formula; space group; method; remark; electron band mass [mₑ]
Li3PSe2S2; Fmm2; DFT (PBE); doubtful; 1.10